DFT-r2SCAN gives Y₃Ge₇ (space group Cmmm) (ε_biax = +3.6% in the (001) plane) a D(E) averaged from about 0.2 eV below to about 0.2 eV above EF of 0.357 states/eV per atom, a ΔE vs. the undeformed cell of 19.57 meV/atom and a mean in-plane normal stress in the tension-positive convention of 3.992 GPa.